Simulation summary

With DD-r2SCAN, we obtain for the $\mathrm{Al_{Hf}}$-$\mathrm{Ta_{Hf}}$ complex in baddeleyite-type hafnium oxide (ground-state structure at each charge state q) (remark: the pair may not be bound; its two charges lie on unlike sites or axes; not checked against measurements) a (-/2-) defect level above the top of the valence band of 5.83 eV, a rate of change with pressure of E$_T$ − E$_V$ for the (-1/-2) level of 29 meV/GPa and a pressure coefficient of E$_C$ − ε(-1/-2) of -21 meV/GPa.

With rev-vdW-DF2, we obtain for CuCl/θ-CuAl$_2$(001) (Al termination, H precoverage 19.2 nm⁻²) (in-plane cell area 1.46 nm²) (remark: this method missed its lab check on clean surfaces) an adsorbate binding energy (negative = attractive) of -3.67 eV.

With HSE06 on r2SCAN geometries, we obtain for an O atom (bonded to 1 In, 1 Ga and 1 Zn; 3.24 Å from the defect) at interstitial H (charge -1; as a hydroxyl; nearest metals Zn at 2.5 Å, Ga at 2.5 Å, Ga at 2.6 Å, Zn at 2.9 Å and Ga at 3.1 Å) in amorphous phase of In-Ga-Zn-O with 1:2:1 cation stoichiometry (remark: such values missed their lab check; a learned potential made the glass; it may ionize in a larger cell; metals trap two of the electrons, and in HSE06 such forms are almost never as stable as charge +1; includes a lasting rearrangement of the glass) a ¹⁷O C_Q of 6.38 MHz.

With r2SCAN+rVV10, we obtain for the band of the rock of CH3 bonded to Hf (the lower in wavenumber of 2 such; one mode per cell) at the reacting site after the step O-H* + Hf(MeCp)2Me(OMe) → O-Hf(MeCp)2Me* + MeOH on (101)-oriented alpha-cristobalite SiO$_2$ with 4.9 Q3 Si-OH surface sites per nm² (in-plane cell area of 1.6 nm²) (remark: not checked against measurements; the product may have lower forms) an infrared band strength per cell for out-of-plane polarisation of 4.0 km/mol.

Calculations on the H$_2$O* + O* → 2 OH* reaction on rhodium (211) predosed to 7.5 O per nm² (in-plane cell area 1.07 nm²) with optB88-vdW//rev-vdW-DF2 (remark: the same calculation in rev-vdW-DF2 missed its lab check on clean surfaces' barriers; the layer rearranges into a higher form than its reference, and a lower one may exist) yield a barrier height from the separately adsorbed reactants of 0.21 eV, a transition-state energy relative to the separately adsorbed products of 0.92 eV and a TS energy shift, covered minus clean surface, gas-referenced of 1.29 eV.

Calculations on an ordered monolayer of the sulfonic acid C6H6O3S (R-SO3H → RSO3* + ½ H2, R = phenyl) on pristine (110) facet of Ta (surface density 5.21 molecules per nm², 2 in each cell) with BEEF-vdW on rev-vdW-DF2 geometries (remark: not checked against measurements) yield a bare-substrate work function of 5.01 eV.

With r2SCAN+rVV10, we obtain for polar orthorhombic (Pca21) Hf0.5Zr0.5O2 with Al on 6.25% of the cation sites and Ta on 6.25% of the cation sites ((001) film at 0% biaxial strain, one quasi-random Hf14Zr14Al2Ta2O64 cell, uniform polarization reversal with the polar and spacer layers swapping roles) an average relative displacement of anions and cations on polarization reversal of 0.505 Å and a mean effective charge of an anion over its switching displacement of -1.96 e.

With LAK with a full core hole on r2SCAN geometries, we obtain for an O atom (neighbours Zn at 1.98 Å (which has 4 O), Zn at 2.05 Å (4 O), Zn at 2.09 Å (5 O), In at 2.33 Å (5 O)) in amorphous In-Zn oxide (In:Zn = 1:2) (defect-free, quenched sample 5, 1 eV broadening, energy scale calibrated to ZnO's measured peak) (remark: such values missed their lab check; a learned potential made the glass) a X-ray absorption onset E$_{onset}$ at the O K edge (0.25 Mb criterion) of 531.39 eV, an O K-edge XAS centroid (528–548 eV) of 538.17 eV, a position of the 1st of 2 absorption peaks at the O K edge of 532.9 eV and a photon energy of O K-edge absorption peak 2 of 2 of 538.0 eV.

With r2SCAN+rVV10, we obtain for a shorted capacitor of wurtzite Al0.67Sc0.33N (0001) between IrO2-ended SrIrO3(001) electrodes (8 cation planes thick, ordered alloy with zigzag chains of the rarer cation, cubic perovskite SrIrO3 strained to fit the film, single domain, polarity named as it started, at the interface that the polarization points away from) (remark: not checked against measurements; the electrode is strained by up to 5.1%; the film didn't stay uniform, so its phase and any polarization are only the starting ones; an electrode reconstructed; an interface reacted; the film reconstructed here) a film–electrode spacing, measured from the outermost cations to the first electrode plane of 2.19 Å, a buckling of the first electrode layer of 2.95 Å, a Bader charge per unit area of the electrode half nearer the interface of -3.50 e/nm², an average Bader charge of the film's outermost N atoms of -1.50 e and a Δz$_{max}$ of the film's N beyond its outermost cations of 2.72 Å.

Calculations on an O atom (bonded to 4 Zn at 1.90 to 2.05 Å) in a-InZnO (In:Zn = 1:3) (undefected host, quenched structure no. 5) with HSE06 on r2SCAN geometries (remark: such values missed their lab check; a learned potential made the glass) yield a ¹⁷O C_Q of -1.53 MHz.

With PW6B95-D3(BJ)//ωB97X-D3(BJ), we obtain for the post-reaction complex of the ligand exchange TaBr$_5$ + GeH$_4$ → TaHBr$_4$ + GeH$_3$Br in the gas phase (spin-zero state) (remark: not checked against measurements) a H$_{rel}$ (298 K, separated reactants as zero) of 17.5 kJ mol⁻¹.

With r²SCAN, we obtain for the Ti-F complex (substitutional Ti and off-center substitutional F on two Mo sites) in molybdenum [Im$\bar{3}$m] (108-site supercell, pair separation 3.38 Å, lattice-site separation 2.73 Å, no common host neighbors, F coordinated by 5 Mo) a relaxation volume change ΔV$_{rel}$ on pairing of 0.5 Å3, a greatest distance moved by a host atom of 0.08 Å, a q$_{Bader}$(Ti) of 1.20 e, a shortest titanium-molybdenum distance of 2.73 Å, an off-center displacement of Ti of 0.06 Å and a q$_{Bader}$(F) of -0.80 e.

With PBEsol ΔSCF on r2SCAN+rVV10 geometries, we obtain for a C atom (in C8H10O2Ru; bonded to 3 H and C; one of 2 alike) of the adsorbed product of the step Ru(dmbd)(CO)3 → Ru(dmbd)(CO)2* + CO* (dmbd = 2,3-dimethylbutadiene) on pristine tungsten (110) substrate (adsorption density 0.88 nm⁻²) (remark: its lab check passed, but had no case like this; the product may have lower forms) a C 1s core-level binding energy (CLBE, Fermi-level reference, aligned to one measured peak) of 284.52 eV.

With r2SCAN-D4//ωB97X-D3(BJ), we obtain for the gas-phase protolysis TaH3Cp2 + CH3OH → TaH2(CH3O)Cp2 + H2 (remark: the same calculation in ωB97M-V missed its lab check on activation energies) a ΔH‡ (298 K, singlet path, vs. separated reactants) of 106.6 kJ mol⁻¹.

Calculations on a bilayer of ZrSSe (S-Zr-Se from the bottom) on ZrSSe (Se-Zr-S from the bottom) midway between AcB CbA and AcB AcB stacking (atomic planes listed from the bottom, A/B/C for anions and a/b/c for cations) with rev-vdW-DF2 (remark: not checked against measurements; sensitive to the choice of valence shells) yield an E$_{rel}$ (reference: AcB CbA stacking) of -1.44 meV per unit cell and a van der Waals gap (distance between facing atomic planes) of 3.072 Å.

With r2SCAN+rVV10//rev-vdW-DF2, we obtain for the reaction C$_2$H$_2$* → 2 CH* on Al/Co-terminated CoAl(110) precovered with 4.4 CO per nm² (in-plane cell area 0.91 nm²) (remark: not checked against measurements; the energy of spin polarization is rev-vdW-DF2's; the slab's lower magnetic state isn't used) a surface reaction energy ΔE, each adsorbate in its own cell of 0.67 eV.

Calculations on an O atom (bonded to 2 In, 1 Ga and 1 Zn; 2.75 Å from the defect) at an O vacancy holding one H (charge -1; as H on metal; the missing O was bonded to 1 In and 2 Ga; nearest metals Ga at 1.9 Å, Ga at 2.0 Å, In at 2.3 Å, In at 3.0 Å and Zn at 3.5 Å) in amorphous phase of In-Ga-Zn-O with 2:1:1 cation stoichiometry with r²SCAN (remark: not checked against measurements; a learned potential made the glass; it may ionize in a larger cell; metals trap two of the electrons, and in HSE06 such forms are almost never as stable as charge +1; without the cell's charged background, about 0.2 eV higher per unit of positive charge; with the core hole its sign may differ) yield an initial-state O 1s core-level binding energy shift relative to the O average in the defect-free film of -0.18 eV and an initial-state O 1s core-level shift (CLS) from the same atom's binding energy in the pristine structure of -0.01 eV.

Calculations on the band of the Si-O stretch of OH bonded to Hf and Si (one mode per cell) at the reacting site before the step O-H* + O-HfCl3* → (O)2HfCl2* + HCl (earlier: HfCl4 binds at O-H and loses Cl as HCl) on Si(100)-(2×1), with one OH and one H on each dimer, and every OH on the same side of the row (1.2 nm² cell) with rev-vdW-DF2 yield an average length of the stretching bonds of 1.739 Å.

Calculations on the gas-phase dissociative ionization e⁻ + FeCp(CO) → FeCp⁺ + CO + 2 e⁻ with CCSD(T)//ωB97X-D3(BJ) (remark: not checked against measurements; some of this molecule's thresholds have a large triples correction) yield a 0 K thermochemical threshold energy of 8.49 eV.

With rev-vdW-DF2, we obtain for an ordered monolayer of the amine C8H19N (R-NH2 → RNH2*, R = octyl) on bare ZrN(100) (3.82 molecules per nm², 2 per cell) a tail gauche bond count of 0 per cell, an average number of molecule–surface bonds of 1 per molecule and an average N(molecule)–Zr(surface) bond distance of 2.46 Å.

Calculations on Cd on Ga's site in beta-Ga2O3 [C2/m] (in its lowest form at each charge) with HSE (remark: the supercell may bias an open shell's anisotropy; it may have changed its form; not checked against measurements) yield a thermodynamic transition level ε(+1/0) relative to the valence band maximum under +2% biaxial strain in the (001) plane of 0.402 eV.

Calculations on the elementary step TaBr$_5$* → TaBr$_4$* + Br* on the Si termination of TaSi$_2$(10$\bar{1}$2) at 6.5 nm⁻² I precoverage (in-plane cell area 1.53 nm²) with harmonic transition-state theory on r2SCAN+rVV10//rev-vdW-DF2 (remark: the same calculation in rev-vdW-DF2 missed its lab check on clean surfaces' barriers; the surface itself rearranges; an adsorbed state may be short-lived; the layer rearranges into a higher form than its reference, and a lower one may exist; the search may have missed a lower arrangement of the layer; only an estimate, as no saddle converged; may be too fast, as any rise to the separated fragments isn't counted) yield a decadic logarithm of the forward rate coefficient in s⁻¹ at 200 °C of -3.5, a decadic logarithm of the forward rate coefficient in s⁻¹ at 300 °C of -0.6 and a decadic logarithm of the forward rate coefficient in s⁻¹ at 400 °C of 1.4.

Calculations on the $\mathrm{Sc_{Zr}}$-$\mathrm{Ti_{Zr}}$ complex in monoclinic zirconia [P2$_1$/c] (charge 0, spin 1/2, about C1 symmetry, nucleus: Zr with 7 O at 2.06 to 2.26 Å, 2.26 Å from the atom with the most spin) with HSE (remark: a lower, rearranged state exists) yield a ⁹¹Zr quadrupole coupling constant C$_Q$ of -32.7 MHz, an EFG asymmetry parameter η of 0.63, an atomic spin population (Voronoi partitioning) of -0.014 electrons, a PAW-sphere s spin population of the atom of -0.002 electrons, a site-projected net spin of p character (PAW sphere) of -0.001 electrons and a d-orbital spin population in the atom's PAW sphere of -0.010 electrons.

With HSE06 on r2SCAN geometries, we obtain for an O atom (bonded to 1 In and 2 Ga; to 2 In and 1 Ga without the defect; 1.79 Å from the defect) at an O vacancy (charge +2; the missing O was bonded to 1 In and 2 Ga; nearest metals Ga at 2.1 Å, In at 2.3 Å, Ga at 2.4 Å, Ga at 3.0 Å and In at 3.5 Å) in amorphous In-Ga oxide (In:Ga = 1:1) (remark: such values missed their lab check; a learned potential made the glass) a ¹⁷O C_Q of 5.27 MHz.

With r2SCAN-D4//ωB97X-D3(BJ), we obtain for the gas-phase adduct of ReCl$_5$ with SiH$_3$N(CH$_3$)$_2$ preceding ligand exchange to Re(N(CH$_3$)$_2$)Cl$_4$ and SiH$_3$Cl (triplet state) (remark: not checked against measurements; strong spin-orbit coupling is left out) a H$_{rel}$ (298 K, separated reactants as zero) of -76.8 kJ mol⁻¹.

Calculations on the product complex of the gas-phase protolysis TaCp(CO)4 + HCl → TaCl(CO)4 + CpH (spin-zero state) with ωB97X-D3(BJ) yield a scissile Ta–C bond distance of 2.29 Å, a Mayer bond index of the Ta-C bond that the reaction cleaves of 2.23, a scissile H–Cl bond distance of 4.65 Å, a Mayer bond index of the H-Cl bond that the reaction cleaves of 0.00, a d(Ta–Cl) for the bond formed by the reaction of 2.47 Å and a MBO of the Ta–Cl bond that forms in the reaction of 0.88.

With LAK ΔSCF on r2SCAN geometries, we obtain for an O atom (neighbours Ga at 1.86 Å (which has 4 O), Zn at 1.94 Å (4 O), Zn at 2.01 Å (4 O), In at 2.32 Å (6 O)) in amorphous phase of In-Ga-Zn-O with 1:1:2 cation stoichiometry (undefected host, quenched structure no. 7) (remark: not checked against measurements; a learned potential made the glass) an O 1s BE shift vs. mean O BE of the defect-free film of 0.40 eV.

Calculations on a surface Ga atom (bonded to 3 As, and to O of the adsorbate; 0.5 Å below the adsorbate-free surface's top heavy atom; one of 2 alike) beside intact adsorbed Si(OEt)4 on bare GaAs (110) substrate (adsorption density 0.74 nm⁻²) with r2SCAN ΔSCF on r2SCAN+rVV10 geometries (remark: its lab check passed, but had no case like this) yield a binding energy offset of the gallium 2p3/2 photoemission peak from the substrate's own peak of 0.28 eV, a Ga 2p3/2 BE shift from the substrate line (initial-state part only) of -0.03 eV and a Ga 2p3/2 final-state shift vs. the substrate line of 0.31 eV.

With r2SCAN+rVV10, we obtain for an F atom (in F6Mo; bonded to Mo, and to Si of the surface) of reacted MoF6 (split into F5Mo (on Ge) and F (on Si)) on dimer-reconstructed Si$_{0.5}$Ge$_{0.5}$(100) bearing OH on Si and H on Ge in all dimers, in an alternating left-right pattern along the row (adsorption density 0.82 nm⁻²) (remark: one random arrangement of the alloy; other products may be lower) an interatomic distance between bonded F and Mo atoms of 2.39 Å, a r(F_ads–Si_surf) of 1.66 Å and a vertical distance above the highest heavy atom of the adsorbate-free surface of -0.8 Å.

Calculations on the $\mathrm{Li_{Mg}}$-$\mathrm{Ti_{Mg}}$ complex in magnesium oxide (charge 0, spin 1/2, about Cs symmetry, nucleus: O with 5 Mg at 2.11 to 2.13 Å and 1 Ti at 2.13 Å, 2.13 Å from the atom with the most spin) with PBEsol on HSE06 geometries yield a ¹⁷O hyperfine coupling (A$_{xx}$ + A$_{yy}$ + A$_{zz}$)/3 of 1.99 MHz, a ¹⁷O dipolar hyperfine coupling T (A∥ = a$_{iso}$ + 2T) of -3.83 MHz, an e²qQ/h for ¹⁷O of -0.73 MHz and an atomic spin population (Voronoi partitioning) of 0.029 electrons.

Calculations on the $\mathrm{H_{i}}$ defect in cubic boron arsenide [F$\bar{4}$3m] (net magnetization 1 μB (q = 0), 0 μB (q = -1), metastable geometry for q = -1) with HSE yield a configuration coordinate displacement ΔQ for the 0/-1 transition of 1.86 amu^½ Å and a largest shift in atomic position between the relaxed 0 and -1 charge states of 0.21 Å.

Calculations on C interstitial at the asymmetric Σ27 (1 $\bar{4}$ 1)/($\bar{1}$1 $\bar{4}$ 5) grain boundary in fcc Ir (35.4° misorientation) (site at rank 1 of 148 in descending stability according to a machine-learned interatomic potential, solute atoms per area 1.06 nm⁻²) with RPBE (remark: not checked against measurements) yield an energy of segregation from the most favorable bulk Ir site (negative for exothermic segregation) of -2.21 eV.